Within PET-OMat-S (machine-learned potential), AlAsInP(11-20) (space group R3m, #160) (16.3 Å film) is found to have a surface energy of 0.48 J/m².
A neutral missing N atom (v_N) (site 4 of 4) in Mo₇N₈W (space group Pmm2, #25) (32-atom cell) was studied in r2SCAN meta-GGA, where its density of states within about 0.4 eV of the Fermi level equals 0.393 states/eV per atom.
Within DFT (PBE), Fe₂LaSi₂(100) (space group I4/mmm, #139) (8.1 Å film) (remark: doubtful) is found to have a density of states within about 0.2 eV of the Fermi level of 1.425 states/eV per atom.
Within DFT-LDA, Cd₃SeTe₂(11-20) (space group P3m1, #156) (8.9 Å film) is found to have a calculated smallest direct gap of 1.288 eV.
Fe3PtNi2 (space group Cmmm) was studied in SevenNet-0 (machine-learned potential), where its energy of formation equals -0.08 eV per atom.
A neutral Sn antisite on the S site (Sn_S) (next to 3 Ta) in S₄SnTa (space group P-3m1, #164) (24-atom cell, from the pure elements) was studied in DFT-LDA (remark: doubtful: it includes the strain energy of another functional's geometry), where its defect formation energy equals 2.52 eV.
LaPt₂Zn₃ (space group P6/mmm, #191) was studied in SevenNet-l3i5 (machine-learned potential), where its energy of formation equals -0.75 eV per atom.
Within DFT (PBEsol), the neutral F self-interstitial (Fᵢ) in CdF₆Pt (space group R-3, #148) (32-atom cell) is found to have a largest shift of a host atom of 1.088 Å.
Within DFT (PBE), a two-dimensional crystal of 1T-HfS₂ (3 layers) is found to have an electron affinity of 5.30 eV.
A (001) surface slab of GePd (about 10 Å thick) was studied in DFT (PBE), where its density of states within about 0.2 eV of the Fermi level equals 0.519 states/eV per atom.
HfSi₂Zr(010) (space group P2₁/m, #11) (3.8 Å film) was studied in DFT (PBE), where its work function equals 3.93 eV.
Within DFT (PBEsol), As₂Fe₂Rb(101) (space group I4/mmm, #139) (3.6 Å film) is found to have a density of states within about 0.2 eV of the Fermi level of 0.648 states/eV per atom and a largest spin moment on one atom of 2.111 μB.
PdSiTi₄ (space group P-6m2, #187) was studied in PET-MAD-S 1.6 (machine-learned potential), where its volume equals 15.6 Å³ per atom.
C₂TiW (space group R-3m, #166) was studied in DFT (PBE), where its density of states within about 0.4 eV of the Fermi level equals 0.338 states/eV per atom.
Within DFT-LDA, Ge₄Si₄Ta₃W (space group Cm, #8) (remark: doubtful: it includes the strain energy of another functional's geometry) is found to have an energy of formation of -0.34 eV per atom.
A neutral missing B atom (v_B) in BInP₂ (space group R3m, #160) (28-atom cell, from the pure elements) was studied in PET-MAD-S 1.6 (machine-learned potential), where its defect formation energy equals -1.10 eV.